At the LAK level, CuS2 in Pnnm (remark: not checked against measurements) shows a product ρλ of resistivity and mean free path (constant mean free path, along a) of 9.57 ×10⁻¹⁶ Ω m², a product ρλ of resistivity and mean free path (constant mean free path, along b) of 15.0 ×10⁻¹⁶ Ω m², a product ρλ of resistivity and mean free path (constant mean free path, along c) of 13.6 ×10⁻¹⁶ Ω m² and a product ρλ of resistivity and mean free path (constant mean free path, averaged over directions) of 12.3 ×10⁻¹⁶ Ω m².

According to r2SCAN meta-GGA, Zr2NiP in P21/m, No. 11 (relaxed using the r2SCAN functional, b the shortest axis and c the longest) has a product ρλ of resistivity and mean free path (constant mean free path, from the conductivity's mean over directions) of 18.1 ×10⁻¹⁶ Ω m².

According to LAK, osbornite (TiN) (remark: not checked against measurements) has a product ρλ of resistivity and mean free path (constant mean free path) of 6.00 ×10⁻¹⁶ Ω m².

At the r2SCAN meta-GGA level, MnP-type WP in Pnma, No. 62 (relaxed using the r2SCAN functional, b the shortest axis and c the longest) shows a product ρλ of resistivity and mean free path (constant mean free path, along a) of 13.1 ×10⁻¹⁶ Ω m², a product ρλ of resistivity and mean free path (constant mean free path, along b) of 16.1 ×10⁻¹⁶ Ω m², a product ρλ of resistivity and mean free path (constant mean free path, along c) of 27.6 ×10⁻¹⁶ Ω m² and a product ρλ of resistivity and mean free path (constant mean free path, from the conductivity's mean over directions) of 17.2 ×10⁻¹⁶ Ω m².

According to r2SCAN meta-GGA, HfCoAs in Pnma (r2SCAN structure, axes b < a < c) (remark: its Fermi surface is small, so slight doping could change this greatly) has a product ρλ of resistivity and mean free path (constant mean free path, along a) of 259 ×10⁻¹⁶ Ω m², a product ρλ of resistivity and mean free path (constant mean free path, along b) of 132 ×10⁻¹⁶ Ω m², a product ρλ of resistivity and mean free path (constant mean free path, along c) of 200 ×10⁻¹⁶ Ω m² and a product ρλ of resistivity and mean free path (constant mean free path, from the conductivity's mean over directions) of 183 ×10⁻¹⁶ Ω m².

According to HSE06 hybrid DFT, TlMo3Te3 in P63/m, No. 176 (crystal structure from r2SCAN) (remark: without dispersion, so weakly bound layers or chains may lie too far apart; its Fermi surface is small, so slight doping could change this greatly; this method found a gap on its coarse mesh, which may be false) has a product ρλ of resistivity and mean free path (constant mean free path, along a) of 11000 ×10⁻¹⁶ Ω m², a product ρλ of resistivity and mean free path (constant mean free path, along c) of 52.9 ×10⁻¹⁶ Ω m² and a product ρλ of resistivity and mean free path (constant mean free path, from the conductivity's mean over directions) of 157 ×10⁻¹⁶ Ω m².

According to LAK, CaSn in Cmcm, No. 63 (at the r2SCAN equilibrium geometry, lattice constants ordered c < a < b) has a product ρλ of resistivity and mean free path (constant mean free path, along a) of 30.5 ×10⁻¹⁶ Ω m², a product ρλ of resistivity and mean free path (constant mean free path, along b) of 46.8 ×10⁻¹⁶ Ω m², a product ρλ of resistivity and mean free path (constant mean free path, along c) of 24.7 ×10⁻¹⁶ Ω m² and a product ρλ of resistivity and mean free path (constant mean free path, from the conductivity's mean over directions) of 31.7 ×10⁻¹⁶ Ω m².

According to r²SCAN + SOC, Ca2MgPd2 in Immm, No. 71 (crystal structure from r²SCAN, cell edges a, b, c in order of increasing length) has a product ρλ of resistivity and mean free path (constant mean free path, along a) of 12.8 ×10⁻¹⁶ Ω m², a product ρλ of resistivity and mean free path (constant mean free path, along b) of 13.8 ×10⁻¹⁶ Ω m², a product ρλ of resistivity and mean free path (constant mean free path, along c) of 17.4 ×10⁻¹⁶ Ω m² and a product ρλ of resistivity and mean free path (constant mean free path, from the conductivity's mean over directions) of 14.4 ×10⁻¹⁶ Ω m².